Simulation summary

orthorhombic InGa2PAs2 (Imm2), (1 0 0) facet, 8.1 Å thick by PBEsol -> surface energy 0.67 J/m2
trigonal Co2IrAl3 (P-3m1) by LDA (remark: doubtful: it includes the strain energy of another functional's geometry) -> energy of mixing from CoAl and IrAl in the Pm-3m structure 9.699 meV/atom